DFT results

With LAK on r²SCAN geometries, we obtain for a Zn atom (neighbours O at 1.86, 1.87, 2.13 and 2.16 Å; nearest metal In at 2.87 Å; 2.88 Å from the defect) at an O vacancy holding two H (charge +1; as two H on metals; the missing O was bonded to 1 Ga and 2 Zn; nearest metals Zn at 1.7 Å, Zn at 2.6 Å, Ga at 3.5 Å, Zn at 3.5 Å and Zn at 3.5 Å) in glassy InGaZnO4 (remark: a learned potential made the glass; this form is never the stable one in HSE06) a net s spin on the atom (in its PAW sphere) of -0.001 electrons, a net p spin on the atom (in its PAW sphere) of 0.000 electrons and a net d spin on the atom (in its PAW sphere) of 0.005 electrons. Calculations on slip by 1/2[1-11] on (110) in RhAl [Pm-3m] (under 2% tensile biaxial strain in the plane) with RPBE on r²SCAN geometries (remark: not checked against measurements) yield a fault energy after the whole slip (relaxed only along the normal) of 1248 mJ/m². Calculations on the gas-phase dissociative electron attachment e⁻ + Mo(tBu)F5 → Mo(tBu)F4⁻ + F with r²SCAN-D4//ωB97X-D3(BJ) (remark: not checked against measurements) yield a thermochemical threshold energy at 0 K of 1.32 eV. Calculations on polar orthorhombic (Pca21) ZrO2 with N on 1.56% of the anion sites and F on 1.56% of the anion sites (stress-free, Zr32O62NF cell) with HSE06 hybrid DFT (remark: not checked against measurements) yield a computed band gap (counting any defect levels) of 5.25 eV. Calculations on SiMe2Cl2 adsorbed on Si0.5Ge0.5(100)-(2×1), with one H on each dimer atom (coverage 0.82 per nm², intact) with r²SCAN+rVV10 (remark: one random arrangement of the alloy) yield a net Bader charge on the adsorbate of -0.01 e and a vacuum level shift on adsorption of -0.65 eV. Calculations on the reaction Ru(tmm)(CO)3 → Ru(tmm)(CO)2* + CO* (Ru(tmm)(CO)3 = tricarbonyl(trimethylenemethane)ruthenium) at a full inhibitor layer of ethanol (bound by EtOH → C2H5O* + ½ H2; 4.7 per nm²) on bare Cu(111) (1.48 nm² cell, gas at 10 Pa) with transition-state theory on optB88-vdW//r²SCAN+rVV10 (remark: not checked against measurements; the inhibitors move aside, over an unknown barrier; the product can fall back, so it assumes a further step that takes 1 s; the top may be a constrained point on the way into the layer; with estimated vibrations) yield a log10 of the net rate per site in s⁻¹, ignoring competing reactions (150 °C) of -19.9, a log10 of the net rate per site in s⁻¹, ignoring competing reactions (250 °C) of -18.6 and a log10 of the net rate per site in s⁻¹, ignoring competing reactions (350 °C) of -17.7. With harmonic transition-state theory on RPBE//rev-vdW-DF2, we obtain for the reaction Ru(Me-amd)2(CO)2* → Ru(Me-amd)(CO)2* + Me-amd* on Ru(0001) precovered with 5.0 H per nm² (1.59 nm² cell, Me-amd: N,N'-dimethylacetamidinate) (remark: the search may have missed a lower arrangement of the layer; DFT didn't follow the whole path; may be too fast, as any rise to the separated fragments isn't counted) a log10 of the forward rate constant in s⁻¹ (200 °C) of 12.6, a log10 of the forward rate constant in s⁻¹ (300 °C) of 12.8, a log10 of the forward rate constant in s⁻¹ (400 °C) of 12.9 and a log10 of the reaction probability per collision from the gas (300 °C, if the layer doesn't block it) of -10.5. With PW6B95-D3(BJ)//ωB97X-D3(BJ), we obtain for the reactant-side complex (gas-phase ligand exchange, RhF6 + AlH(CH3)2 → RhHF5 + Al(CH3)2F) (quartet) (remark: not checked against measurements) an enthalpy at 298 K relative to the separated reactants of -368.4 kJ/mol. With rev-vdW-DF2//r²SCAN+rVV10, we obtain for the reaction O-H* + Mo(cht)(CO)3 → O-Mo(CO)3(cht·H)* (Mo(cht)(CO)3 = tricarbonyl(cycloheptatriene)molybdenum) on β-Si3N4(0001) with 6.0 OH and 6.0 NH per nm² (1.50 nm² cell) (remark: not checked against measurements; the slab has a lower form) a reaction energy (from the separated reactants to the adsorbed products) of -0.35 eV. Calculations on the second transition state in the aqueous cleavage of the Si-N bond of SiH(NH2)2-NHSiH3 (a cluster model of hydrogen-rich nitride or polysilazane) by HF2⁻ (3 further explicit waters, etchant at 1 mol/L, associative path; at this point: Si-F forms) with ωB97M-V/SMD//B3LYP-D4 yield a Si-N Wiberg bond order (bond to the leaving group) of 0.69, an intrinsic atomic orbital charge on the central Si of 1.54 e, an intrinsic atomic orbital charge on the leaving N of -1.20 e and a Si-F Wiberg bond order (forming bond) of 0.15. Calculations on the reaction C6H6N* + H2 → aniline + H* at a full inhibitor layer of aniline (bound by aniline → C6H6N* + ½ H2; 4.5 per nm²) on clean TiN (100) facet (1.78 nm² cell, gas at 10 Pa) with transition-state theory on rev-vdW-DF2//r²SCAN+rVV10 (remark: r2SCAN+rVV10 missed its lab check on layers' densities and losses) yield a log10 of the net rate per site in s⁻¹, ignoring competing reactions (150 °C) of -11.7, a log10 of the net rate per site in s⁻¹, ignoring competing reactions (250 °C) of -7.9, a log10 of the net rate per site in s⁻¹, ignoring competing reactions (350 °C) of -5.4 and a log10 of the net rate per site in s⁻¹, ignoring competing reactions (450 °C) of -3.6. Calculations on RuO4 adsorbed on dried amorphous SiO2 surface exposing strained Si sites (free OH density 1.4 nm⁻²) (1.45 nm² cell) with rev-vdW-DF2//r²SCAN+rVV10 (remark: not checked against measurements; one patch of a glass that a learned potential made; the slab has a lower form) yield a molecular adsorption energy (negative if bound) of -0.64 eV. Calculations on the gas-phase ligand exchange Ni(CH2CHCH2)Cp + Al(CH3)2Cl → NiCpCl + Al(CH2CHCH2)(CH3)2 with collision-limit rate theory on PBE0-D3(BJ)//ωB97X-D3(BJ) (remark: not checked against measurements; no saddle was found, and the real rate may be far lower; one step's saddle wasn't found in DFT; needs a change of spin, so may be far slower) yield a log10 of an upper bound on the rate constant in cm³ molecule⁻¹ s⁻¹ (100 °C, triplet path, high-pressure limit) of -19.5, a log10 of an upper bound on the rate constant in cm³ molecule⁻¹ s⁻¹ (200 °C, triplet path, high-pressure limit) of -17.2, a log10 of an upper bound on the rate constant in cm³ molecule⁻¹ s⁻¹ (300 °C, triplet path, high-pressure limit) of -15.6 and a log10 of an upper bound on the rate constant in cm³ molecule⁻¹ s⁻¹ (400 °C, triplet path, high-pressure limit) of -14.6. With PBEsol + Boltzmann transport with a constant mean free path, we obtain for orthorhombic Ir2SrB2 [Fddd] (r2SCAN structure, axes a < b < c) (remark: the same calculation in r2SCAN missed its lab check; the mean Hall coefficient's sign depends on the scattering that is assumed; so anisotropic that a polycrystal's value can lie far from the mean) an ordinary weak-field Hall coefficient at 295 K (negative if electron-like) (field along a) of 23.7 ×10⁻¹⁰ m³/C, an ordinary weak-field Hall coefficient at 295 K (negative if electron-like) (field along b) of 2.40 ×10⁻¹⁰ m³/C, an ordinary weak-field Hall coefficient at 295 K (negative if electron-like) (field along c) of -7.26 ×10⁻¹⁰ m³/C and an ordinary weak-field Hall coefficient at 295 K (negative if electron-like) (averaged over directions) of 6.28 ×10⁻¹⁰ m³/C. With HSE06 on r²SCAN geometries, we obtain for In2O3 (Ia-3) with Sb on 6.25% of the In sites (1.9×10²¹ cm⁻³) (periodic array of neutral dopants, site beside 6 O, at the undoped r2SCAN lattice, no spin-orbit coupling) (remark: not checked against measurements) a shift on doping of the lowest level into which the valence band edge splits of -0.092 eV, a spectral weight of the lowest level into which the valence band edge splits of 40 %, a shift on doping of the second-lowest level into which the valence band edge splits of -0.048 eV and a spectral weight of the second-lowest level into which the valence band edge splits of 54 %. Calculations on reacted H2 (split into 2 × H (on Co)) on adsorbate-free Co (0001) facet (coverage 1.19 per nm²) with r²SCAN on r²SCAN+rVV10 geometries (remark: other products may be lower) yield a work function with the adsorbate of 4.97 eV. Calculations on substitutional F at the O site in a-InGaZnO with In:Ga:Zn = 2:1:3 (charge -1, as a fluoride ion, with two electrons trapped near it, with F bonded to In at 2.11 Å, In at 2.49 Å) with r2SCAN meta-GGA (remark: a learned potential made the glass; in a larger cell the conduction band may take its electrons) yield a highest harmonic wavenumber of the defect's atoms, with the host held of 359 cm-1 and a Bader charge of that F of -0.80 e. Calculations on Cl on Se's site in free-standing monolayer WSe2 (2H) under 2% biaxial tension with dielectric-dependent range-separated hybrid r²SCAN yield a most stable charge with Fermi level in mid gap of 1 e, a highest stable charge of 1 e and a lowest stable charge of 0.00 e. Calculations on the C_Ge–O_i pair in germanium (Ge) (at the measured lattice, charge 0) with r2SCAN meta-GGA yield a Bader charge of Ge (one atom 1.3 Å from the defect's centre) of 0.91 e, a Bader charge of Ge (mean over 2 atoms 2.4 Å from the defect's centre) of 0.35 e, a Bader charge of Ge (one atom 3.2 Å from the defect's centre) of 0.56 e, a Bader charge of Ge (one atom 3.3 Å from the defect's centre) of 0.35 e, a Bader charge of Ge (one atom 3.4 Å from the defect's centre, the lower in value of 2 sorts there) of -0.03 e and a Bader charge of Ge (one atom 3.4 Å from the defect's centre, the higher in value of 2 sorts there) of 0.03 e. Calculations on the F_O defect in a-In-Ga-O (In/Ga = 1/1) (at an O site originally bonded to Ga at 1.89 Å, Ga at 1.92 Å, In at 2.16 Å, Ga at 2.20 Å) with HSE06 (relaxed in HSE06) (remark: a learned potential made the glass; not checked against measurements; one site in one model) yield a reaction energy of filling the O vacancy (negative if favourable) (from ½F2, charge 0 when empty and +1 when filled, Fermi level at the conduction band minimum) of -4.17 eV and a reaction energy of filling the O vacancy (negative if favourable) (from ½F2, charge +2 when empty and +1 when filled, Fermi level at the conduction band minimum) of -4.02 eV. Calculations on perovskite CaTiO3 with 2 La for Ca and 2 Al for Ti in 8 formula units (one quasi-random cell, stress-free, space group P1, pseudocubic axes a ≤ b ≤ c) with PBEsol on r²SCAN+rVV10 geometries (remark: not checked against measurements) yield a mean Born effective charge of La along a of 3.98 e, a mean Born effective charge of La along b of 3.98 e, a mean Born effective charge of La along c of 4.43 e, a mean Born effective charge of Ca along a of 2.58 e, a mean Born effective charge of Ca along b of 2.58 e and a mean Born effective charge of Ca along c of 2.52 e. With HSE06 hybrid DFT, we obtain for a Si dangling bond (backed by three Si, a centre of the Pb family) near the interface of nitrided SiO2 layer on Si(110) (0.8 Å into the Si from interface 1) (remark: one site in one model; this method missed its lab check) an isotropic Si-29 hyperfine coupling of the atom with the most spin (charge state 0) of -258.7 MHz. With r²SCAN with HSE06 band edges, we obtain for the point defect Zr_Hf in o-hafnia [Pca21] (in the growth that favours it most, with chemical potentials relative to the elements of -0.41 eV for Zr and -0.51 eV for Hf) (remark: not checked against measurements) a formation energy with Fermi level at valence band top (charge 0) of 0.06 eV, a formation energy with Fermi level at valence band top (charge -1) of 5.55 eV, a formation energy with Fermi level at valence band top (charge -2) of 11.09 eV, a formation energy with Fermi level at valence band top (charge -3) of 16.56 eV, a formation energy with Fermi level at valence band top (charge -4) of 21.98 eV and a formation energy with Fermi level in mid gap of 0.06 eV. Calculations on P migration by the interstitial mechanism in IrAl [Pm-3m] with RPBE + harmonic transition-state theory on rescaled r²SCAN geometries and vibrations (remark: not checked against measurements; the real crystal is probably full of vacancies, unlike this ideal one; the small cell strains the interstitial, raising its energy; the small cell strains the saddle, raising its energy; most of the impurity would be trapped at vacancies, so a measured diffusivity would be lower) yield a log10 of the diffusivity in m²/s (100 °C) of -15.0, a log10 of the diffusivity in m²/s (400 °C) of -11.4, a log10 of the diffusivity in m²/s (800 °C) of -9.7, an activation energy of diffusion (Arrhenius slope at 400 °C) of 0.60 eV and a log10 of the diffusion prefactor D0 in m²/s (400 °C) of -6.9. With HSE06 on r²SCAN geometries, we obtain for a Ga atom (bonded to 4 O; 3.59 Å from the defect) at interstitial H (charge +1; as a hydroxyl; nearest metals In at 2.6 Å, In at 2.7 Å, Ga at 2.9 Å, In at 3.0 Å and Ga at 3.1 Å) in non-crystalline In–Ga–Zn oxide with [In]:[Ga]:[Zn] = 3:1:2 (remark: such values missed their lab check; a learned potential made the glass) a quadrupole coupling C_Q of ⁷¹Ga of 11.0 MHz. Calculations on the gas-phase dissociative electron attachment e⁻ + Rh(Me-amd)(C2H4) → Rh(C2H4)⁻ + Me-amd (Me-amd: N,N'-dimethylacetamidinato) with r²SCAN-D4//ωB97X-D3(BJ) (remark: not checked against measurements) yield a thermochemical threshold energy at 0 K of 2.50 eV. Calculations on CF3COOH adsorbate on non-crystalline Al2O3 with an areal density of 7.2 OH groups per nm² (coverage 0.90 per nm², reacted: split into C2O2F3 (on Al) and H (on O), 1 O-H bond opened) with RPBE-D3//r²SCAN+rVV10 (remark: not checked against measurements; one small patch, and a learned potential made the glass; the surface is metastable, as it has a lower form; other products may be lower) yield a reactive adsorption energy from the gas (negative if exothermic) of -1.40 eV. Calculations on Ag migration by the vacancy mechanism in alpha-Ti [P63/mmc] (path: the lowest for long-range travel within one plane, on Ti's site, paired with a vacancy of Ti) with DFT (PBEsol) yield a migration barrier of 0.72 eV. With ωB97M-V//ωB97X-D3(BJ), we obtain for gaseous SiMeF (name: fluoro(methyl)silicon) (remark: not checked against measurements) a vertical ionization energy of 9.07 eV, an adiabatic ionization energy of 8.79 eV, a vertical electron affinity of 0.14 eV and an anion vertical detachment energy of 0.37 eV. Calculations on the reaction Ge2H6(g) → GeH3* + GeH3* (dissociative adsorption) at two top atoms that surface each other across a trough (bare Si and bare Si) on otherwise hydrogen-terminated Si(110) surface (1.25 nm² cell) with r²SCAN+rVV10 yield a length of the new Ge-Si bond in the product (shorter of two) of 2.39 Å and a length of the new Ge-Si bond in the product (longer of two) of 2.39 Å. With rev-vdW-DF2, we obtain for W(110) with adsorbed CHCCHCHCCH a zero-point energy change on adsorption of 0.06 eV, a net Bader charge on the adsorbate of -2.41 e, a work function change on adsorption (one adsorbate per 1.14 nm²) of -0.59 eV and a highest harmonic wavenumber of the adsorbate of 3045 cm-1. Calculations on a surface Zn atom (bonded to 4 O; 1.3 Å below the adsorbate-free surface's top heavy atom; one of 2 alike) beside intact adsorbed MeOH on hydroxylated wz-ZnO(0001) (5.6 μ-OH nm⁻²) (coverage 0.92 per nm²) with r²SCAN+rVV10 (remark: the slab has an unscreened polarization field; a bond of the surface opens) yield a shortest bond length Zn-O of 1.95 Å and a longest bond length Zn-O of 2.04 Å.